Calculated properties

Within rev-vdW-DF2, the reaction Al(CH3)3F* → Al(CH3)3* + F* on Mo(111) (remark: this method missed its lab check; the saddle is mainly another motion than the bond's breaking) is found to have an energy barrier for the surface reaction from the adsorbed initial state of 0.16 eV. Within RPBE//rev-vdW-DF2, CCOH* dissociation to CCO* + H* at the (10$\bar{1}$5) surface of ruthenium is found to have an energy barrier for the surface reaction from the adsorbed initial state of 1.27 eV.